First-principles data

HSE06 ΔSCF on r²SCAN+rVV10 geometries gives a Si atom (in C3H9Si; bonded to 3 C, and to O of the surface) of the adsorbed product of the step O-H* + SiMe3(NMe2) → O-SiMe3* + HNMe2 on hydroxylated α-Al2O3(0001) substrate with 5.1 × 10¹⁴ terminal and 5.1 × 10¹⁴ bridging OH groups per cm² (θ = 0.73 nm⁻²) (remark: not checked against measurements; the product may have lower forms) a Si 2p3/2 binding energy minus that of Si coordinated by one N and 3 C in gas-phase N-(trimethylsilyl)dimethylamine of -0.12 eV.
HSE06 on r²SCAN geometries gives an O atom (bonded to 2 In and 1 Zn; to 3 In and 1 Zn without the defect; 1.96 Å from the defect) at interstitial H (charge +1; as a hydroxyl; nearest metals Zn at 2.3 Å, Ga at 2.5 Å, In at 2.6 Å, In at 3.4 Å and In at 3.4 Å) in amorphous In-Ga-Zn oxide (In:Ga:Zn = 4:1:1) (remark: such values missed their lab check; a learned potential made the glass; includes a lasting rearrangement of the glass) a ¹⁷O NMR quadrupolar coupling parameter C_Q of 3.22 MHz.
r²SCAN gives the (111) surface of AlN (space group F-43m) (20.2 Å slab, with a stepped cut in a cell of 6.18 × 6.18 Å at 60°, on one of the slab's two faces, for the Al atom 2.41 Å below the outermost atom) (remark: may depend on the slab's thickness) a Bader charge of 2.40 e and a shortest aluminum-nitrogen distance of 1.81 Å.
r²SCAN predicts that an O atom (bonded to 4 Zn; 3.10 Å from the defect) at an O vacancy holding two H (charge +2; as one H on metal and a hydroxyl; the missing O was bonded to 4 Zn; nearest metals Zn at 1.9 Å, Zn at 1.9 Å, Zn at 2.3 Å, Zn at 2.9 Å and Zn at 3.1 Å) in amorphous Ga-Zn oxide (Ga:Zn = 1:5) (remark: such values missed their lab check; a learned potential made the glass) has a ¹⁷O NMR quadrupolar coupling parameter C_Q of 2.84 MHz and an electric field gradient asymmetry parameter of 0.67.
rev-vdW-DF2 gives AbBcA BaCcB-stacked bilayer Ga2Te3 (α-In2Se3 structure) with the tetrahedral sides facing outward (stacking order: bottom → top, anions: uppercase) (remark: not checked against measurements; rough, as the gap is nearly or fully closed; a layer's own planes slip at some shifts, so it may keep its form only by symmetry; sensitive to the choice of valence shells) an interlayer gap Δz between the interfacial atomic planes of 3.065 Å.
r²SCAN gives an O atom (bonded to 2 In and 2 Zn; to 2 In and 1 Zn without the defect; 2.67 Å from the defect) at an O vacancy holding one H (charge -1; as H on metal; the missing O was bonded to 1 Ga and 3 Zn; nearest metals Zn at 1.6 Å, Zn at 1.8 Å, Ga at 1.9 Å, Zn at 2.0 Å and In at 3.4 Å) in InGaZnO4 in the amorphous phase (remark: not checked against measurements; a learned potential made the glass; metals trap two of the electrons, and in HSE06 such forms are almost never as stable as charge +1; without the cell's charged background, about 0.2 eV higher per unit of positive charge; with the core hole its sign may differ) an initial-state contribution to the O 1s binding energy shift from the average over O atoms in the defect-free film of 0.41 eV and an initial-state ΔBE(O 1s) vs. the same atom without the defect of 0.05 eV.
HSE gives the As vacancy neighboring Sn on the Ga site in AsGa (charge +1, spin 1/2, about Cs symmetry, nucleus: As with 4 Ga at 2.44 to 2.50 Å, 2.5 Å from the atom with the most spin) (remark: this charge is never the stable one; the isotropic part lacks core polarization; in a test radical the isotropic part was over 25% off the all-electron value) a ⁷⁵As hyperfine principal component A1 (ordered by increasing magnitude) of 106 MHz, an intermediate-magnitude principal value of the ⁷⁵As hyperfine tensor of 110 MHz and a principal HFCC A(⁷⁵As), greatest in magnitude of 150 MHz.
binary-encounter-Bethe (BEB) theory on G0W0 levels//ωB97X-D3(BJ) predicts that gaseous CF3SF5 (name: trifluoromethylsulfur pentafluoride) (remark: not checked against measurements) has an electron-impact ionization rate constant (Maxwellian EEDF, Te = 2 eV) of 1.8e-17 m³/s, an electron-impact ionization rate constant (Maxwellian EEDF, Te = 3 eV) of 3.6e-16 m³/s, an electron-impact ionization rate constant (Maxwellian EEDF, Te = 5 eV) of 4.9e-15 m³/s and an electron-impact ionization rate constant (Maxwellian EEDF, Te = 10 eV) of 4.5e-14 m³/s.
r²SCAN predicts that F interstitial in amorphous Ga-Zn-O (Ga:Zn = 5:1) (site where it relaxes to a fluoride ion in charge state -1, F coordinated to two Ga atoms at 1.94 and 1.95 Å, EF at the CBM, relative to ½F2) (remark: a learned potential made the glass; not checked against measurements; one site in one model) has an E_form, charge state -1 of -3.43 eV.
PBE0-D3(BJ) on r²SCAN+rVV10 geometries predicts that the reaction In-O + H2S → In-SH + H-O of one molecule with one In-O bond in In2O3 glass (for one 2.1 Å In–O linkage taken as typical, its attacked In having 5 bonds to O and its outgoing O bridging 4 In at 99°, 106° and 126° to the linkage) (remark: not checked against measurements; a learned potential made the glass; other bonds change too; the search is unsure in glasses with a metal; includes a lasting rearrangement of the glass) has an energy of the unreacted molecule adjacent to the bond vs. the isolated molecule and guest-free glass of 3.49 eV.
r²SCAN + T-matrix and Boltzmann transport predicts that Mn on the Ga site in beta-Ga2O3 (defect density 1e20 cm⁻³, oct. Ga site, charge state 0, 2S = 4) (remark: this method missed its lab check; leaves out scattering by the defect's spin or reorientation; the longest shear waves are probably too slow) has an average rate of phonon scattering by defects at 1 THz of 0.57 ns⁻¹.
rev-vdW-DF2 predicts that SiH2SiH2 adsorbate on delta-Ni2Si(100) indexed with b < a < c, Ni termination, precovered with PF3 at 2.9 nm⁻² (lateral cell area: 1.05 nm²) (remark: the layer rearranges into a higher form than its reference, and a lower one may exist) has a minimum bond length from adsorbed-species silicon to surface nickel of 2.31 Å, a shortest bond from adsorbate Si to surface Si of 2.86 Å, a minimum bond length from adsorbed-species hydrogen to surface nickel of 1.62 Å, a maximum Si–H bond distance in the adsorbate of 1.68 Å and a Si–Si bond length in the adsorbate of 2.37 Å.